Q: What does DFT (LDA) give for AlZn2Y4Li in R-3m?
A: The DOS near E_F (about ±0.2 eV) is 1.079 states/eV per atom.

Q: What does DFT-HSE06 give for Tl2Li2STe3 in C2?
A: The theoretical lowest direct bandgap is 1.287 eV and the reciprocal of the direction-averaged inverse hole effective mass is 0.316 m_e.